| Compound | Space group | Functional | Volume [Å³/atom] |
|---|---|---|---|
| BaTiSeS2 | #20 | HSE06 hybrid DFT | 24.3 |
| SrAl2ThO6 (strontium aluminum thorium oxide) | #123 | r2SCAN meta-GGA | 10.7 |
| Ti5Hg2C3 (titanium mercury carbide) | #166 | r2SCAN meta-GGA | 13.8 |
| gamma′-Pt3Al | - | r2SCAN meta-GGA | 14.7 |